Ag2CdSnTe4 [I-4], temperature: 300
functional: DFT-r2SCAN
κ_L along the highest-κ direction at 300 K (r2SCAN, BTE): 1.44 W/(m·K)
directionally averaged lattice thermal conductivity κ_l at 300 K for a monoisotopic composition (Peierls–Boltzmann equation, r2SCAN): 1.37 W/(m·K)
relative weight of four-phonon processes in the scattering of heat-conducting phonons at 300 K (r2SCAN Boltzmann transport): 28.7 %
Λ at κ_cum/κ_L = 0.5 (r2SCAN phonon BTE, 300 K): 82.8 nm
lattice thermal conductivity along the a axis at 300 K from the Boltzmann transport equation with r2SCAN: 1.33 W/(m·K)
phonon thermal conductivity along b at 300 K from r²SCAN Boltzmann transport calculations: 1.33 W/(m·K)

BeGeN2 [Pna21]
functional: G₀W₀@r2SCAN (with r2SCAN's spin-orbit coupling added)
calculated G0W0+SOC direct band gap: 5.53 eV
calculated minimum direct gap minus fundamental gap from G0W0 with spin-orbit coupling: 0.00 eV

ordered Ba0.75Ca0.25 [P6_3/mmc]
functional: DFT-r2SCAN
remark: the magnetic order is undecided
maximum on-site magnetic moment: 0.04 μ_B
magnetization: 0.01 T
Fermi-level spin polarization magnitude: 15 %

Ba3In4O9 [R32]
functional: DFT-HSE06
calculated energy gap: 3.1 eV

CoC6N6H3 [P-31m], (0001) face, spin polarisation off
functional: r2SCAN+rVV10
surface energy per unit area: 0.4 J m⁻²

Sc4GeS3 [Cmmm], spin-orbit: if heavy
functional: r2SCAN with the coupling to phonons
electronic heat capacity coefficient calculated with r2SCAN, after any correction for spin-orbit interaction: 9.11 mJ/(mol K²)

post-perovskite CaPtO3, temperature: 300, mass of: Ca, mass: 87.6
functional: Boltzmann equation in the hybrid HSE06, with Ca's mass set to 87.6
average lattice thermal conductivity at 300 K from the Boltzmann transport equation (HSE06, mass of one element changed): 25.24 W/(m·K)
κ_L along the highest-κ_L direction with one element's mass modified (BTE, HSE06, 300 K): 44.27 W/(m·K)
lattice thermal conductivity along the least conductive direction at 300 K (BTE, HSE06, atomic mass of one element changed): 10.63 W/(m·K)
lattice thermal conductivity anisotropy ratio κ_max/κ_min at 300 K (BTE, HSE06, one element's mass changed): 4.17
average κ_L without isotope scattering at 300 K (HSE06 BTE, one element's mass modified): 26.23 W/(m·K)
mean relative phonon linewidth at 300 K (BTE, HSE06, one element's mass changed): 0.72 %

LaNi2Sn2 [I4/mmm]
functional: DFT-r2SCAN
formation energy from the elements: -0.5 eV per atom

Cs3Nb2S11 [P2_1/c]
functional: DFT-HSE06
calculated energy gap: 2.4 eV

Ag2HgGeSe2S2 [C2]
functional: DFT-HSE06
calculated E_g (direct): 1.08 eV
calculated E_g (with SOC): 1.04 eV

Mg3Te2Se [Cmc2_1]
functional: DFT-HSE06
calculated E_g (direct): 3.37 eV
calculated E_g (with SOC): 3.14 eV

ZnBeGe2N4 [I-4]
functional: r2SCAN+rVV10
volume per atom: 10 Å³ per atom

Zr6MnZn5 [Immm], (123) face, spin polarisation off
functional: DFT-r2SCAN
work function: 4.1 eV

Ti8ON3 [C2/m]
functional: DFT-r2SCAN
magnetization M: 0.0 μB per atom

Hf3ZnN [Cmcm]
functional: r2SCAN+rVV10
magnetization M: 0.0 μB per atom

Sr4AuZn3 [P4/mmm]
functional: DFT-r2SCAN
formation energy from the elements: -0.3 eV per atom